Calculated properties

Q: What does DFT-r2SCAN give for a Ga atom (neighbours O at 1.81, 1.85, 1.88 and 1.92 Å; nearest metal Ga at 2.99 Å; 1.99 Å from the defect) at an O vacancy (charge +2; the missing O was bonded to 3 Ga; nearest metals Ga at 2.0 Å, Ga at 2.2 Å, Ga at 2.6 Å, Ga at 3.1 Å and Ga at 3.4 Å) in amorphous Ga2O3 (remark: not checked against measurements; a learned potential made the glass; without the cell's charged background, about 0.2 eV higher per unit of positive charge; with the core hole its sign may differ)?
A: The initial-state Ga 1s core-level shift (CLS) from the mean Ga binding energy in the defect-free film is 0.60 eV and the initial-state ΔBE(Ga 1s) vs. the same atom without the defect is 0.88 eV.

Task: estimate the DFT-r2SCAN result for RuSi (Pm-3m, no. 221) ((110)[1-11] shear loading, all other σij = 0).
Answer: length of the most stretched Ru–Si bond at 0% shear strain 2.523 Å, length of the most stretched Ru–Si bond at 1.4% shear strain 2.540 Å, length of the most stretched Ru–Si bond at 3.5% shear strain 2.565 Å, length of the most stretched Ru–Si bond at 7% shear strain 2.610 Å and length of the most stretched Ru–Si bond at 10.5% shear strain 2.663 Å

Task: estimate the DFT-r2SCAN result for an unsupported nanowire of diameter 0.78 nm with its axis along [100], made of TiSi2 (Cmcm, no. 63) (wire stoichiometry Ti4Si8, 12 atoms in the 1D unit cell) (remark: magnetic here, unlike the bulk, perhaps spuriously).
Answer: average bond length change upon relaxation from the ideal cut -1.5 % and max. NW cross-sectional width (nucleus to nucleus) 7.5 Å

Task: estimate the LAK on r2SCAN geometries result for an O atom (bonded to 3 In at 2.05 to 2.14 Å) in amorphous multicomponent oxide with In, Ga and Zn cations in a mole ratio of 4:1:1 (sample 5, generated by quenching, no defect introduced) (remark: such values missed their lab check; a learned potential made the glass).
Answer: ¹⁷O C_Q 2.71 MHz

Task: estimate the DFT-r2SCAN result for interstitial vanadium (V, which isn't a vacancy) in rutile SnO2 (P42/mnm) (in the lowest form on its migration path) (remark: an unsure charge correction; not checked against measurements).
Answer: relaxation volume of the defect with charge +4, electron chemical potential at the VBM 11.6 Å3 and defect relaxation volume in charge state +4 at EF = E_CBM 45.9 Å3

Q: What does DFT (LDA) give for polar orthorhombic (Pca21) Hf0.5Zr0.5O2 with La on 6.25% of the cation sites and Cl on 3.12% of the anion sites (stress-free, one quasi-random Hf15Zr15La2O62Cl2 cell, lowest unconstrained path found for polarization reversal in 32 formula units) (remark: not checked against measurements)?
A: The polarization reversal barrier is 38.6 meV per formula unit.

Q: What does r2SCAN on HSE06 geometries give for a zirconium–hydrogen defect pair (Zr_Hf–H_i) in monoclinic HfO2 (charge 0, spin 1/2, about C1 symmetry, nucleus: Hf with 7 O at 2.06 to 2.25 Å, 3.23 Å from the atom with the most spin) (remark: hardly checked against measurements for such a metal; this charge is never the stable one; the isotropic part lacks core polarization)?
A: The Hf-177 isotropic HFCC is -18.0 MHz and the ¹⁷⁷Hf anisotropic hyperfine parameter b (A∥ = a + 2b) is 3.06 MHz.

Q: What does rev-vdW-DF2 give for the decomposition of Si3H8* to SiH3SiH2* + SiH3* on PF3-covered Ni/Si-terminated NiSi(111) at 2.6 PF3/nm² (A = 1.16 nm²) (remark: not checked against measurements; an adsorbed state may be short-lived)?
A: The surface reaction energy ΔE, each adsorbate in its own cell is -1.35 eV.

Task: estimate the LAK with a full core hole on r2SCAN geometries result for an O atom (of a hydroxyl; neighbours In at 2.15 Å (which has 6 O), In at 2.25 Å (6 O), In at 2.27 Å (6 O); H at 0.992 Å; 0.99 Å from the defect) at interstitial H (charge +1; as a hydroxyl; nearest metals In at 2.6 Å, In at 2.6 Å, In at 2.6 Å, In at 2.7 Å and In at 2.8 Å) in In2O3 (amorphous) (1 eV line broadening, absolute energy scale set by the measured peak of ZnO) (remark: such values missed their lab check; a learned potential made the glass).
Answer: E_onset (O K-edge, σ = 0.25 Mb) 533.68 eV, centre of gravity of the oxygen K-edge X-ray absorption spectrum over 528–548 eV 539.40 eV, O K-edge XAS peak position (1st of 2 peaks) 535.0 eV and O K-edge NEXAFS peak energy (2nd peak out of 2) 538.9 eV

Task: estimate the HISS result for a carbon–nitrogen defect pair (C_Ge–N_Ge) in diamond-cubic Ge (Fd-3m, no. 227) (M_tot = 0 μ_B at q = -1, M_tot = 1 μ_B at q = -2, metastable state at q = -1) (remark: it has rearranged away from the named sites; one charge is never the lowest (negative U); such values missed their lab check).
Answer: vertical emission energy for recombination of a conduction band electron with the defect in charge state -1 0.37 eV, vertical photoionization energy for electron emission from charge state -2 0.61 eV, photon energy of vertical emission on hole capture at charge -2, if radiative 0.45 eV and optical ionization energy (vertical) for hole detrapping from charge -1 0.69 eV

Task: estimate the PW6B95-D3(BJ)//ωB97X-D3(BJ) result for the addition channel of the gas-phase CrO2Cl2 + NH3 reaction leading to CrO(NH2)(OH)Cl2 (remark: not checked against measurements; spin-contaminated; hybrids probably favor this open-shell state too much).
Answer: molar reaction enthalpy ΔrH at T = 298 K 25.4 kJ mol⁻¹

Q: What does r2SCAN+rVV10 give for the band of the umbrella of CH3 bonded to Si (one mode per cell) at the reacting site after the step SiMe3(NMe2) → SiMe3* + NMe2* on clean W(110) (simulation cell of 1.1 nm²) (remark: not checked against measurements; the product may have lower forms)?
A: The IR band intensity per simulation cell (electric field along the surface normal) is 1.2 km/mol.

Q: What does HSE06 on r2SCAN geometries give for an O atom (neighbours Ga at 1.97 Å (which has 4 O), Zn at 1.98 Å (3 O), Zn at 1.99 Å (4 O), Zn at 2.09 Å (3 O); 2.62 Å from the defect) at an O vacancy holding one H (charge +1; as H on metal; the missing O was bonded to 1 Ga and 3 Zn; nearest metals Ga at 1.8 Å, Zn at 2.0 Å, Zn at 2.5 Å, Zn at 2.7 Å and Ga at 3.2 Å) in amorphous gallium-zinc oxide (1:5 Ga:Zn) (remark: such values missed their lab check; a learned potential made the glass)?
A: The ¹⁷O C_Q is 3.51 MHz and the EFG asymmetry parameter η is 0.49.

Task: estimate the ωB97X-D3(BJ) result for the prereaction complex for the ligand exchange ScBr3(g) + In(CH3)3(g) → Sc(CH3)Br2(g) + In(CH3)2Br(g) (singlet spin state).
Answer: In–Br distance (bond formed in the reaction) 5.58 Å and Mayer bond order of the In–Br bond formed in the reaction 0.00

Task: estimate the PBE0-D3(BJ)//ωB97X-D3(BJ) result for the gas-phase abstraction Ru(acac)3 + CH3 → Ru(CH3C(O)CHC(CH2)O)(acac)2 + CH4 (acac: acetylacetonate) (remark: the same calculation in ωB97M-V missed its lab check on activation energies).
Answer: ΔH‡ (298 K, triplet path, vs. separated reactants) 18.5 kJ mol⁻¹

Task: estimate the harmonic transition-state theory on optB88-vdW//rev-vdW-DF2 result for the reaction Ru(CH3)(Cp)* → Ru(CH3)* + (Cp)* on Ru(0001) (remark: the same calculation in rev-vdW-DF2 missed its lab check on barriers; an adsorbate's ring lies on the surface, and has nearly left its metal; DFT didn't follow the whole path).
Answer: lg(k_fwd/s⁻¹) at 200 °C 9.0, lg(k_fwd/s⁻¹) at 300 °C 9.7 and lg(k_fwd/s⁻¹) at 400 °C 10.2